compound, symmetry, system, method, remark, formation energy [eV/atom]
Ta4V5, I4/mmm, -, WC, doubtful: it includes the strain energy of another functional's geometry, 0.04
trigonal Sn₃S₂Se₂Te₂, "P3m1, No. 156", "ordered, space group P3m1, 0% unlike pairs", rev-vdW-DF2, -, -0.27